Formula  Case  Theory  TS bond length of the new Ge-Si bond [Å]  TS bond length of the new H-Si bond [Å]  Saddle-point distance R(Ge···H) of the bond broken in the reaction [Å]
otherwise hydrogen-terminated Si(110) surface  reaction GeH3SiH3(g) → GeH2SiH3* + H* (dissociative adsorption) at two bonded surface atoms (bare Si and bare Si), 1.25 nm² supercell  r2SCAN+rVV10  3.16  1.60  1.82